hexagonal boron nitride, antisite N on the B sublattice, N↑ − N↓ equivalent to 0 μB at q = +2 and 1 μB at q = +1 by DD-r2SCAN (remark: such values missed their lab check) => E_em^vert (e⁻ capture, initial q = +2) 5.54 eV, E_opt (vertical), electron photoionization to the conduction band from charge +1 6.59 eV, vertical emission energy for radiative hole capture at charge state +1 0.14 eV, vertical photoionization energy for hole emission from charge state +2 1.19 eV
m-hafnium oxide, Al-vacancy pair (Al_Hf–v_O), O site, CN = 4 (Hf), d_avg = 2.20 Å, M = 0 μB (q = -1), 1 μB (q = -2) by HSE06 (remark: the pair isn't bound at some charges; the host also self-traps holes; such energies were too low in their lab check) => vertical emission energy for radiative hole capture at charge state -2 4.74 eV
alpha-Al2O3 in R-3c, C on Al's site, net spin 0 μB at charge -1 and 1 μB at charge -2, in a metastable form at charge -1 by r²SCAN (remark: it has rearranged away from the named sites; one charge is never the lowest (negative U); such energies were too low in their lab check) => E_em^vert (e⁻ capture, initial q = -1) 0.26 eV, E_opt (vertical), electron photoionization to the conduction band from charge -2 4.71 eV, vertical emission energy for radiative hole capture at charge state -2 2.44 eV, vertical photoionization energy for hole emission from charge state -1 6.89 eV
alpha-quartz silica in #154, As-C pair (As_Si–C_O), N↑ − N↓ equivalent to 1 μB at q = 0 and 0 μB at q = -1 by r²SCAN (remark: it has rearranged away from the named sites; such energies were too low in their lab check) => E_em^vert (e⁻ capture, initial q = 0) 1.01 eV, E_opt (vertical), electron photoionization to the conduction band from charge -1 3.41 eV, vertical emission energy for radiative hole capture at charge state -1 3.20 eV, vertical photoionization energy for hole emission from charge state 0 5.60 eV
ZnO (zinc oxide), Ga-vacancy pair (Ga_Zn–v_O), N↑ − N↓ equivalent to 1 μB at q = +2 and 0 μB at q = +1 by HISS (remark: one charge is never the lowest (negative U); the pair isn't bound at some charges; such values missed their lab check) => E_em^vert (e⁻ capture, initial q = +2) 0.75 eV, E_opt (vertical), electron photoionization to the conduction band from charge +1 3.28 eV, vertical emission energy for radiative hole capture at charge state +1 0.18 eV, vertical photoionization energy for hole emission from charge state +2 2.71 eV
Si (silicon), As-Si pair (As_Si–Si_i), N↑ − N↓ equivalent to 0 μB at q = +3 and 1 μB at q = +2 by HISS (remark: one charge is never the lowest (negative U); the pair isn't bound at some charges; such values missed their lab check) => E_em^vert (e⁻ capture, initial q = +3) 0.75 eV, vertical photoionization energy for hole emission from charge state +3 0.66 eV
bixbyite In2O3 in Ia-3, Pd on In's site, on the In site with 6 O neighbours at a mean 2.18 Å, net spin 0 μB at charge +1 and 1 μB at charge 0 by DD-r2SCAN (remark: the host also self-traps holes; such values missed their lab check) => vertical emission energy for radiative hole capture at charge state 0 1.31 eV
HfSiO4 in I41/amd, Sb on Hf's site, net spin 0 μB at charge +1 and 1 μB at charge 0 by HISS (remark: one charge is never the lowest (negative U); such values missed their lab check) => E_em^vert (e⁻ capture, initial q = +1) 2.64 eV, E_opt (vertical), electron photoionization to the conduction band from charge 0 5.62 eV, vertical emission energy for radiative hole capture at charge state 0 2.58 eV, vertical photoionization energy for hole emission from charge state +1 5.57 eV
β-Si3N4 in P63/m, C on Si's site next to Ti on Si's site, net spin 0 μB at charge 0 and 1 μB at charge -1, in a metastable form at charge 0 by HSE06 (remark: such energies were too low in their lab check) => E_em^vert (e⁻ capture, initial q = 0) 1.97 eV, E_opt (vertical), electron photoionization to the conduction band from charge -1 3.38 eV, vertical emission energy for radiative hole capture at charge state -1 2.39 eV, vertical photoionization energy for hole emission from charge state 0 3.79 eV
Ge (germanium), In-vacancy pair (In_Ge–v_Ge), N↑ − N↓ equivalent to 0 μB at q = -1 and 1 μB at q = -2 by HISS (remark: it has rearranged away from the named sites; the spin is unsure; such values missed their lab check) => E_em^vert (e⁻ capture, initial q = -1) 0.56 eV, E_opt (vertical), electron photoionization to the conduction band from charge -2 0.61 eV, vertical emission energy for radiative hole capture at charge state -2 0.45 eV, vertical photoionization energy for hole emission from charge state -1 0.50 eV
β-Ga2O3 in C2/m, vanadium (V, which isn't a vacancy) on Ga's site, on the Ga site with 6 O neighbours at a mean 2.00 Å, net spin 1 μB at charge +1 and 2 μB at charge 0 by DD-r2SCAN (remark: such values missed their lab check) => E_em^vert (e⁻ capture, initial q = +1) 1.76 eV, E_opt (vertical), electron photoionization to the conduction band from charge 0 3.90 eV
rutile titanium dioxide in #136, Cr on the Ti site, N↑ − N↓ equivalent to 1 μB at q = +1 and 2 μB at q = 0 by HISS (remark: depends on the cell's size; such values missed their lab check) => E_em^vert (e⁻ capture, initial q = +1) 2.15 eV
zinc-blende SiGe in F-43m, interstitial H next to interstitial O, an ordered alloy, net spin 0 μB at charge +1 and 1 μB at charge 0, in a metastable form at charge +1 by HSE06 (remark: one charge is never the lowest (negative U); such energies were too low in their lab check) => E_em^vert (e⁻ capture, initial q = +1) 0.26 eV, vertical photoionization energy for hole emission from charge state +1 0.83 eV
AlN (aluminum nitride), S-vacancy pair (S_N–v_Al), N↑ − N↓ equivalent to 3 μB at q = +1 and 2 μB at q = 0 by r²SCAN (remark: the spin is unsure; such energies were too low in their lab check) => E_em^vert (e⁻ capture, initial q = +1) 3.31 eV, E_opt (vertical), electron photoionization to the conduction band from charge 0 4.51 eV, vertical emission energy for radiative hole capture at charge state 0 0.39 eV, vertical photoionization energy for hole emission from charge state +1 1.60 eV
monoclinic zirconia, As on the O site, 3-fold Zr-coordinated O site, mean distance 2.09 Å, total magnetic moment 0 μB for q = +1 and 1 μB for q = 0, metastable configuration for q = +1 by DD-r2SCAN (remark: it has rearranged away from the named sites; a lower electronic state was found; one charge is never the lowest (negative U); the host also self-traps holes; such values missed their lab check) => vertical emission energy for radiative hole capture at charge state 0 2.16 eV, vertical photoionization energy for hole emission from charge state +1 5.59 eV
4H-silicon carbide, Fe on the Si site, Si_h site, net magnetic moment 4 μB when the charge is 0 and 5 μB when it is -1 by HSE06 (remark: such energies were too low in their lab check) => E_em^vert (e⁻ capture, initial q = 0) 1.96 eV, E_opt (vertical), electron photoionization to the conduction band from charge -1 2.53 eV, vertical emission energy for radiative hole capture at charge state -1 0.61 eV, vertical photoionization energy for hole emission from charge state 0 1.18 eV
cubic yttrium oxide, Sn on the Y site, Y site, CN = 6 (O), d_avg = 2.28 Å, M = 1 μB (q = 0), 0 μB (q = -1) by HISS (remark: one charge is never the lowest (negative U); such values missed their lab check) => E_em^vert (e⁻ capture, initial q = 0) 0.73 eV, E_opt (vertical), electron photoionization to the conduction band from charge -1 3.77 eV
MgO (magnesium oxide), H in an interstitial position, N↑ − N↓ equivalent to 1 μB at q = 0 and 0 μB at q = -1 by DD-r2SCAN (remark: one charge is never the lowest (negative U); such values missed their lab check) => E_em^vert (e⁻ capture, initial q = 0) 1.08 eV, E_opt (vertical), electron photoionization to the conduction band from charge -1 5.36 eV, vertical emission energy for radiative hole capture at charge state -1 3.26 eV, vertical photoionization energy for hole emission from charge state 0 7.54 eV
ZnTe (zinc telluride), Ni on the Zn site, N↑ − N↓ equivalent to 2 μB at q = 0 and 1 μB at q = -1 by HISS (remark: such values missed their lab check) => E_em^vert (e⁻ capture, initial q = 0) 1.41 eV, E_opt (vertical), electron photoionization to the conduction band from charge -1 1.74 eV, vertical emission energy for radiative hole capture at charge state -1 0.89 eV, vertical photoionization energy for hole emission from charge state 0 1.22 eV
InGaZnO4 (IGZO) in #10, Li-F pair (Li_Zn–F_i), ordered-cation model, N↑ − N↓ equivalent to 2 μB at q = 0 and 1 μB at q = -1 by HSE06 (remark: the same atoms are lower as another defect; such energies were too low in their lab check) => E_em^vert (e⁻ capture, initial q = 0) 0.68 eV, vertical photoionization energy for hole emission from charge state 0 2.34 eV
C in Fd-3m, Re on C's site, net spin 2 μB at charge +1 and 1 μB at charge 0 by HISS (remark: such values missed their lab check) => E_em^vert (e⁻ capture, initial q = +1) 4.06 eV, E_opt (vertical), electron photoionization to the conduction band from charge 0 4.13 eV, vertical emission energy for radiative hole capture at charge state 0 1.89 eV, vertical photoionization energy for hole emission from charge state +1 1.96 eV
ordered Hf0.5Zr0.5O2 in #7, Fe on the Hf site, total spin moment of 4 μB in the +2 charge state and 5 μB in the +1 charge state, with a metastable structure in the +2 charge state by DD-r2SCAN (remark: the same atoms are lower as another defect; may be a broken-symmetry spin state; the spin is unsure; such values missed their lab check) => E_em^vert (e⁻ capture, initial q = +2) 4.25 eV